Ni3P2 (P-4m2), +1% uniaxial strain along [100]
functional: DFT-HSE06
calculated band gap: 0.00 eV

Mg2AsBiO6 (R3, No. 146), keeping the Mg2ScBiO6 lattice
functional: DFT (LDA)
calculated band gap: 2.45 eV

Mg6SnAl (P4/mmm)
functional: SevenNet-l3i5 (machine-learned potential)
lowest zone-center optical phonon frequency (negative if imaginary): 58.88 1/cm

KBi2NbO6 (R3, No. 146)
functional: MACE-MPA-0 (machine-learned potential)
formation energy per atom: -1.94 eV atom⁻¹

Ti3Ru2Al (P4/mmm, No. 123)
functional: PET-OMat-S (machine-learned potential)
stiffness matrix element C44: 82.22 GPa
Poisson's ratio (Voigt–Reuss–Hill average): 0.313
longitudinal wave speed c_L in a polycrystal: 6.125 km s⁻¹
v_t (polycrystal): 3.194 km s⁻¹
elastic-constant Debye temperature T_D: 430.7 K

Cu2PbS2Te (Imm2, No. 44), pressurized to 1 GPa
functional: DFT-PBEsol
DOS within ~0.2 eV of E_F: 0.718 states/eV per atom

VTa8 (I4/mmm)
functional: r²SCAN+SOC
cell volume per atom: 17.6 Å³ per atom

α-NiMoO4, (100) biaxial strain, ε = +2.4%
functional: DFT-HSE06
magnetic moment: 0.33 Bohr magnetons per atom